Crystal & Symmetry & Theory & Result & measured \\
\hline
triclinic Y$_4$Al$_4$O$_{11}$ & P1 & DFT-HSE06 & calculated E$_g$ (direct) 3.01 eV; calculated SOC-corrected band gap 2.77 eV & - \\
tetragonal Cd$_3$ZnTe$_4$ & I$\bar{4}$2m & HSE06+D3 & calculated E$_g$ (direct) 1.83 eV; calculated SOC-corrected band gap 1.52 eV; D$_{calc}$ 5.95 g/cm3; energy relative to the most stable decomposition products 2 meV per atom & - \\
monoclinic yttrium oxytungstate & - & r²SCANh & calculated E$_g$ (direct) 4.69 eV; calculated SOC-corrected band gap 4.60 eV; D$_{calc}$ 6.83 g/cm3; energy relative to the most stable decomposition products -62 meV per atom & Y2WO6 (P21/m): density = 6630 kg/m³, or 6.63 g/cm³ \\
cubic ScPtP & F$\bar{4}$3m & DFT-HSE06 & calculated E$_g$ (direct) 0.68 eV & - \\
Sn4SiTe5 & R3m & DFT-HSE06 & calculated E$_g$ (direct) 0.41 eV & - \\
trigonal Ba$_8$Bi$_3$C$_6$H$_6$Te$_3$I$_4$F$_{15}$ & P3 & DFT-HSE06 & calculated E$_g$ (direct) 1.79 eV & - \\
hexagonal YNb$_3$O$_6$ & P6$_3$/mcm & DFT-HSE06 & calculated E$_g$ (direct) 2.01 eV; calculated SOC-corrected band gap 1.96 eV & - \\
ZnAs & P21/c & DFT-HSE06 & calculated E$_g$ (direct) 0.90 eV; D$_{calc}$ 5.60 g/cm3; energy relative to the most stable decomposition products 28 meV per atom & - \\
In3GaN4 & I-42m & DFT-HSE06 & calculated E$_g$ (direct) 0.93 eV & - \\
kawazulite (Bi$_2$Te$_2$Se) & - & DFT-HSE06 & calculated E$_g$ (direct) 0.71 eV & band gap = 0.3 eV (n-type) \\
orthorhombic K$_2$Hf$_3$O$_6$(O$_2$) & Cmcm & DFT-HSE06 & calculated E$_g$ (direct) 3.39 eV; D$_{calc}$ 5.56 g/cm3; energy relative to the most stable decomposition products 62 meV per atom & - \\
CaZrTa2O2N4 & P1 & DFT-r2SCAN & calculated E$_g$ (direct) 2.66 eV; calculated SOC-corrected band gap 2.43 eV & - \\
Ag3Au3Ge10P12 & C2 & DFT-HSE06 & calculated E$_g$ (direct) 0.92 eV & - \\
cubic Ca$_6$GeO$_8$ & Fm$\bar{3}$m & DFT-HSE06 & calculated E$_g$ (direct) 4.38 eV & - \\
monoclinic Cu$_2$ZrTe$_3$ & C2/m & DFT-HSE06 & calculated E$_g$ (direct) 0.51 eV & - \\
trigonal bismuth pyrotitanate & P3$_2$ & DFT-r2SCAN & calculated E$_g$ (direct) 2.96 eV; calculated SOC-corrected band gap 2.82 eV & Bi2Ti2O7 (pyrochlore, Fd-3m): band gap = 2.8 eV (approximate) \\